Simulation summary

Crystal & Space group & Case & Functional & Remark & Result & experimental value \\
\hline
Mg2Cd3SSe4 & R3m & -0.75% biaxial strain in the (0001) plane & GGA-PBEsol & doubtful & mean electronic relative permittivity 6.214; long-wavelength refractive index (mean over directions) 2.493 & - \\
calcium osmium oxide (Ca$_{2}$OsO$_{6}$) & P$\bar{3}$, #147 & - & GGA-PBEsol & doubtful: two programs disagree under PBEsol & mean electronic relative permittivity 8.429; long-wavelength refractive index (mean over directions) 2.903 & - \\
cesium sodium carbide (CsNaC$_{2}$) & Pmmn, #59 & - & GGA-PBEsol & - & mean electronic relative permittivity 3.158; long-wavelength refractive index (mean over directions) 1.777 & - \\
magnesium cadmium zinc telluride (MgCdZnTe$_{3}$) & R3m, #160 & - & GGA-PBEsol & doubtful & mean electronic relative permittivity 7.686; mean lattice thermal conductivity at 300 K 4.345 W/(m K); lattice thermal conductivity across the c axis at 300 K 4.736 W/(m K); lattice thermal conductivity along the c axis at 300 K 3.563 W/(m K); mean lattice thermal conductivity at 300 K with a single isotope of each element 4.439 W/(m K); long-wavelength refractive index (mean over directions) 2.772 & - \\
Na$_{2}$S$_{2}$Se$_{2}$SnZn & C2, #5 & - & r²SCAN & - & mean electronic relative permittivity 4.610; long-wavelength refractive index (mean over directions) 2.147 & - \\
silver aluminum gallium oxide (Ag$_{3}$Al$_{2}$GaO$_{6}$) & C2/m, #12 & - & r²SCAN & - & mean electronic relative permittivity 5.391; long-wavelength refractive index (mean over directions) 2.322 & - \\
BaGa2SiSe6 & P1 & - & r²SCAN & - & mean electronic relative permittivity 6.055; long-wavelength refractive index (mean over directions) 2.461 & - \\
rubidium strontium antimonide (RbSrSb) & P4/nmm, #129 & - & GGA-PBEsol & doubtful & mean electronic relative permittivity 6.259; long-wavelength refractive index (mean over directions) 2.502 & - \\
AgHg2GaS4 & I-42m & - & r2SCAN+D3(BJ) & doubtful & mean electronic relative permittivity 7.906; long-wavelength refractive index (mean over directions) 2.812 & - \\
bismite (bismuth trioxide) & - & - & r²SCAN & - & mean electronic relative permittivity 5.918; long-wavelength refractive index (mean over directions) 2.433 & refractive index 2.42 (α (bismite), at 589 nm) \\
yttrium silver sulfide (YAgS$_{2}$) & C2/m, #12 & - & GGA-PBEsol & - & mean electronic relative permittivity 7.344; long-wavelength refractive index (mean over directions) 2.710 & - \\
gallium aluminum nitride (Ga$_{4}$AlN$_{5}$) & I$\bar{4}$, #82 & - & r2SCAN+D4 & - & mean electronic relative permittivity 5.185; long-wavelength refractive index (mean over directions) 2.277; birefringence (extraordinary less ordinary index) 0.000 & Al0.2Ga0.8N (alloy, P63mc): electronic permittivity 4.65 (film, along c, infrared reflectance fit) \\
CaO (calcia) & - & under an applied pressure of 12 GPa & r²SCAN & - & mean electronic relative permittivity 3.573; long-wavelength refractive index (mean over directions) 1.890; birefringence (extraordinary less ordinary index) 0.000 & CaO (Fm-3m) at ambient pressure: electronic permittivity 3.28 (square of refractive index); CaO (cubic, Fm-3m) at ambient pressure: refractive index 1.838 (at 589 nm, 298 K) \\
HfTiRuPtSb2 & Cc & - & GGA-PBEsol & doubtful & mean electronic relative permittivity 18.39; long-wavelength refractive index (mean over directions) 4.288 & - \\
Al$_{5}$As$_{2}$Sb$_{3}$ & I$\bar{4}$m2, #119 & - & GGA-PBEsol & doubtful & mean electronic relative permittivity 11.53; mean lattice thermal conductivity at 300 K 26.15 W/(m K); lattice thermal conductivity across the c axis at 300 K 29.75 W/(m K); mean lattice thermal conductivity at 300 K with a single isotope of each element 26.52 W/(m K); long-wavelength refractive index (mean over directions) 3.396 & - \\
BiO$_{8}$SbV$_{2}$ & P2, #3 & +4.5% biaxial strain parallel to (100), zero out-of-plane strain & GGA-PBEsol & - & mean electronic relative permittivity 4.460; long-wavelength refractive index (mean over directions) 2.112 & - \\
rubidium oxide (RbO) & Cmce, #64 & - & r2SCAN+D3(BJ)-ATM & - & mean electronic relative permittivity 2.617; long-wavelength refractive index (mean over directions) 1.618 & - \\
BeMg3Te4 & P-43m & - & r2SCAN+D3(BJ)-ATM & - & mean electronic relative permittivity 5.445; long-wavelength refractive index (mean over directions) 2.333; birefringence (extraordinary less ordinary index) 0.000 & - \\
cesium rubidium magnesium antimonide (CsRbMg$_{2}$Sb$_{2}$) & P4mm, #99 & - & GGA-PBEsol & doubtful & mean electronic relative permittivity 7.944; long-wavelength refractive index (mean over directions) 2.818 & - \\
ZnS (zinc(II) sulfide) & P3m1, #156 & +2.4% biaxial strain parallel to (0001), zero out-of-plane strain & r2SCAN+D3(BJ) & - & mean electronic relative permittivity 5.409; long-wavelength refractive index (mean over directions) 2.326; birefringence (extraordinary less ordinary index) -0.011 & unstrained ZnS (cubic, F-43m): electronic permittivity 5.13; unstrained ZnS (phase not stated): refractive index 2.3 (approximate); unstrained ZnS (wurtzite, P63mc): size of the birefringence 0.02 \\
IrPSb & P2$_{1}$/c, #14 & -1.5% (001) biaxial strain & r²SCAN & doubtful & mean electronic relative permittivity 17.00; long-wavelength refractive index (mean over directions) 4.123 & - \\
SrCaSn2TeS3 & Pm & - & r²SCAN & doubtful: the cells may differ in a second way, such as a distortion that only some of them made, so their differences needn't come from the stated change & mean electronic relative permittivity 7.197 & - \\
francium gold copper selenide (FrAu$_{2}$CuSe$_{2}$) & C2/m, #12 & - & r2SCAN+D3(BJ) & - & mean electronic relative permittivity 5.304; long-wavelength refractive index (mean over directions) 2.303 & - \\
Br$_{2}$Cl$_{2}$Cs$_{2}$Sn & I4/mmm, #139 & - & GGA-PBEsol & - & mean electronic relative permittivity 4.174; long-wavelength refractive index (mean over directions) 2.043 & - \\
Li5NI2 & Immm & - & AK13 & - & mean electronic relative permittivity 3.524; long-wavelength refractive index (mean over directions) 1.877 & - \\
zinc cadmium telluride (ZnCd$_{2}$Te$_{3}$) & Cmc2$_{1}$, #36 & - & r²SCAN & - & mean electronic relative permittivity 7.463; long-wavelength refractive index (mean over directions) 2.732 & - \\
lithium silver sulfide (LiAgS) & Cmme, #67 & - & r²SCAN & - & mean electronic relative permittivity 5.228; long-wavelength refractive index (mean over directions) 2.286 & - \\
LiCu3TiTe4 & P-43m & +3% biaxial strain in the (111) plane & HLE16 & - & mean electronic relative permittivity 6.810; long-wavelength refractive index (mean over directions) 2.610 & - \\
Al2SSe2 & I41md & - & GGA-PBEsol & - & mean electronic relative permittivity 4.858; long-wavelength refractive index (mean over directions) 2.204; birefringence (extraordinary less ordinary index) -0.044 & - \\
barium strontium oxide (BaSrO$_{2}$) & P4/mmm, #123 & - & r2SCAN+D3(BJ) & - & mean electronic relative permittivity 3.721; long-wavelength refractive index (mean over directions) 1.929; birefringence (extraordinary less ordinary index) -0.001 & - \\
LiNbO3-type magnesium metatitanate & - & - & GGA-PBEsol & - & mean electronic relative permittivity 5.146; long-wavelength refractive index (mean over directions) 2.268; birefringence (extraordinary less ordinary index) -0.115 & MgTiO3 (geikielite (hexagonal), R-3): refractive index 2.19 (mean index) \\
Br$_{4}$I$_{2}$InRb$_{2}$Sc & P$\bar{1}$, #2 & - & r²SCAN & - & mean electronic relative permittivity 3.768; long-wavelength refractive index (mean over directions) 1.941 & - \\